Calculated properties

lithium gallate in I$\bar{4}$2d, tetragonal
functional: BLYP
remark: doubtful: it includes the strain energy of another functional's geometry
ΔH$_f$: -2.1 eV/atom

Nb2RuMo2 in I4/mmm
functional: HSE06 hybrid DFT
remark: doubtful: it includes the strain energy of another functional's geometry
ΔH$_f$: -0.2 eV/atom

TiCu$_2$Ga in Fm$\bar{3}$m, cubic
functional: r2SCAN meta-GGA
ΔH$_f$: -0.3 eV/atom

Hg7STe6 in R-3m
functional: optB88-vdW
remark: doubtful: it includes the strain energy of another functional's geometry
ΔH$_f$: -0.1 eV/atom